First-principles data

A Co-on-Hf substitution (Co_Hf) (10-fold site) in Hf₃Te₂ in I4/mmm (on 1 of 15 sublattice sites) was studied in r2SCAN+rVV10, where its density of states within about 0.4 eV of the Fermi level equals 0.438 states/eV per atom, its spin polarisation near the Fermi level equals 3.17 %, its net spin moment of the cell equals 2.261 μB and its largest spin moment on one atom equals 1.936 μB.
Within optB88-vdW, a neutral Ta-on-Mo antisite (14-fold site) in ZrTa5Mo6 in C2/m (24-atom cell) is found to have a density of states within about 0.4 eV of the Fermi level of 0.913 states/eV per atom.
Within PET-MAD-S 1.6 (machine-learned potential), Mg2Cd2HgSSe4 in Pm is found to have a highest zone-centre vibration of the computed cell of 328.1 cm⁻¹ and an energy of mixing from Mg2Cd3SSe4 and Mg2Hg3SSe4 in the R3m structure of 1.283 meV/atom.
Within hybrid DFT (HSE06), the (010) surface of LaMoO₄ in C2/c (5.7-Å-thick slab) is found to have an ionization potential of 4.40 eV.
The (100) surface of NbWMo2 in Immm (7.9 Å film) was studied in HISS, where its work function equals 3.88 eV.
Within r2SCAN+SOC, a B-on-C substitution (B_C) in Zr₄SiC₂ in Cmcm (on 1 of 8 sublattice sites) (remark: doubtful: it includes the strain energy of another functional's geometry) is found to have a substitution energy of 1.01 eV.
Within DFT (r2SCAN), a Zn-on-Al substitution (Zn_Al) (site 1 of 2) in Ga₄Al₃Sb₇ in P1 (on 1 of 6 sublattice sites) is found to have a lattice constant a of 6.128 Å, a lattice constant b of 7.518 Å, a lattice constant c of 9.733 Å, a mean distance from the doped site to its 4 nearest neighbours of 2.626 Å and a change in volume per atom of -0.546 %.
Neutral interstitial Cu (Cuᵢ) in SnSi₁₁ in P31m (36 atoms per supercell) was studied in DFT (r2SCAN), where its largest shift of a host atom equals 0.071 Å.
half-Heusler HfPtPb was studied in DFT (PBEsol), where its bulk modulus equals 140 GPa.
A P-on-S substitution (P_S) in Cu₂GeSSe₂ in Cm (on 1 of 6 sublattice sites) was studied in optB88-vdW, where its calculated gap between filled and empty levels equals 0.000 eV.
Within SOGGA, neutral interstitial Te (Teᵢ) in Hf₄Se₇Te in P3m1 (36 atoms per supercell) is found to have a density of states within about 0.4 eV of the Fermi level of 0.204 states/eV per atom.
Within r2SCAN+SOC, La₂Rh in R-3m (remark: doubtful: it includes the strain energy of another functional's geometry) is found to have an energy of formation of -0.60 eV per atom.
Within PET-OMat-S (machine-learned potential), La₆AgGa in I4/mmm is found to have an energy of formation of -0.20 eV per atom.
A neutral Bi-on-Sc antisite defect (Bi_Sc) (next to 1 As, 2 Bi and 3 Sb) in Sc₄AsSb₂Bi in P2/m (32 atoms per supercell) was studied in HSE12, where its density of states within about 0.4 eV of the Fermi level equals 0.102 states/eV per atom.
Within rVV10, a sheet of MnPSe4 in C2/m (1 layer) is found to have a density of states within about 0.2 eV of the Fermi level of 0.251 states/eV per atom, a spin polarisation near the Fermi level of 2.56 % and a largest spin moment on one atom of 2.580 μB.
The (001) surface of WPt₈ in I4/mmm (7.8-Å-thick slab) was studied in hybrid DFT (HSE06) (remark: doubtful: it includes the strain energy of another functional's geometry), where its surface energy equals 2.32 J/m².